| crystal | symmetry | case | measured | method | remark | result |
|---|---|---|---|---|---|---|
| TiNbO4 | I-4m2 | (100) surface, 5.9 Å film | - | PET-OMat-S (machine-learned potential) | - | surface energy 0.6 J m-2 |
| zinc-blende aluminum monophosphide | - | - | Debye temperature = 687 K (300 K) | DFT (PBEsol) | - | longitudinal sound velocity v<sub>l</sub> (polycrystalline) 7.939 km s⁻¹; transverse sound velocity v<sub>t</sub> of the polycrystalline aggregate 4.416 km s⁻¹; Debye temperature (elastic) 535.2 K |
| orthorhombic ZrTaC<sub>2</sub> | Pmm2, orthorhombic | V<sub>C</sub><sup>0</sup> defect (site 3 of 6), 24-atom simulation cell, with respect to the elemental phases | - | PET-OMAD-S (machine-learned potential) | - | formation energy 1.2 eV |
| orthorhombic Ti<sub>2</sub>CoNiSi<sub>8</sub> | Cmmm, orthorhombic | Ni<sub>i</sub><sup>0</sup> defect, 24 atoms/cell | - | DFT (PBE) | - | D(E) averaged from about 0.4 eV below to about 0.4 eV above E<sub>F</sub> 0.365 states/eV per atom |
| tetragonal Ni<sub>2</sub>MnGa | I4/mmm, tetragonal | (100) surface, 7.5 Å thick | - | DFT (PBEsol) | - | WF 4.6 eV |
| monoclinic Si<sub>2</sub>GeO<sub>6</sub> | C2, monoclinic | Si<sub>Ge</sub><sup>0</sup> defect, 36-atom simulation cell, with respect to the elemental phases | - | DFT-LDA | doubtful: it includes the strain energy of another functional's geometry | formation energy -3.9 eV |
| tetragonal LaGe<sub>2</sub>NbO<sub>8</sub> | I-4m2, tetragonal | - | - | MACE-MPA-0 (machine-learned potential) | - | Voigt–Reuss–Hill shear modulus 53.69 GPa; Hill Young's modulus E<sub>H</sub> 144.5 GPa; C<sub>11</sub> 247.3 GPa; C<sub>12</sub> 53.23 GPa; C<sub>13</sub> 120.6 GPa; C<sub>33</sub> 393.4 GPa |
| tetragonal TiAuAg<sub>2</sub> | P4/mmm, tetragonal | (110) surface, 4.8 Å thick | - | DFT (PBEsol) | - | D(E) averaged from about 0.2 eV below to about 0.2 eV above E<sub>F</sub> 0.753 states/eV per atom; near-E<sub>F</sub> spin polarization 20.23 %; largest on-site spin moment 1.005 Bohr magnetons |
| common salt (NaCl) | - | (001) thin film, thickness ~14 Å, Ag replacing the outermost Na atoms | - | r2SCAN meta-GGA | - | CBM depth below vacuum 3.7 eV |
| trigonal Cd<sub>4</sub>Hg<sub>2</sub>SSe<sub>5</sub> | P3m1, trigonal | As<sub>Se</sub> defect (site 2 of 5), sublattice concentration 1/15 | - | DFT (PBE) | - | lattice constant a 4.357 angstrom; lattice constant c 21.53 angstrom; average distance from the dopant site to its 4 nearest neighbors 2.617 angstrom; relative change in volume per atom -0.215 % |
| orthorhombic SrCaTiRuO<sub>6</sub> | Pmmm, orthorhombic | - | - | SevenNet-l3i5 (machine-learned potential) | - | highest Γ-point phonon frequency of the simulation cell 777.1 cm⁻¹ |
| 3R-tungsten(IV) sulfide | R3m, rhombohedral | two-dimensional structure, 2-layer slab | bulk WS2 (3R, R3m): smallest direct gap = 2.06 eV (77 K, A exciton transition energy, exciton binding not added) | HSE06@PBE | - | calculated smallest valence-to-conduction band gap at the same k-point 2.383 eV |
| chalcopyrite zinc germanium diarsenide | - | (110) surface, 8.1 Å thick | - | DFT (PBEsol) | - | surface energy 0.7 J m-2 |
| tetragonal HgBa<sub>2</sub>CuO<sub>4</sub> | P4/mmm, tetragonal | V<sub>O</sub><sup>0</sup> defect (6-fold site), 32-atom simulation cell, with respect to the elemental phases | - | DFT (PBE) | doubtful: it includes the strain energy of another functional's geometry | formation energy 2.4 eV |
| Al2CO | P-6m2 | (11-20) surface, 6.9 Å film | - | DFT (PBE) | - | IP 5.2 eV |
| cubic Laves phase LaIr<sub>2</sub> | - | - | a = 7.688 Å (C15 Cu2Mg type) | DFT (PBE) | - | lattice constant a 7.739 angstrom |